Simulation summary

When Hf(MeCp)2Me(OMe) adsorbed on bare Mo(110) (coverage 0.65 per nm², intact) is calculated with r2SCAN+rVV10 (remark: partly dissociated, with a bond stretched by over 18%; at best metastable, as a reacted form is lower in r2SCAN+rVV10), the surface deformation energy is 0.44 eV, the distortion energy of the adsorbate, E$_{dist}$,ads is 3.47 eV, the interaction energy between the distorted adsorbate and distorted surface is -6.29 eV and the nonlocal correlation contribution to the adsorption energy (dispersion) is -1.37 eV.
When RuCpEt(CO)2 adsorbed on Ru(0001), with a quarter layer of O in hcp hollows (2×2) (not dissociated, surface concentration 0.99E14 cm-2) is calculated with r2SCAN+rVV10 (remark: at best metastable, as a reacted form is lower in r2SCAN+rVV10), the surface deformation energy is 0.57 eV, the distortion energy of the adsorbate, E$_{dist}$,ads is 2.53 eV, the interaction energy between the distorted adsorbate and distorted surface is -5.84 eV and the nonlocal correlation contribution to the adsorption energy (dispersion) is -1.18 eV.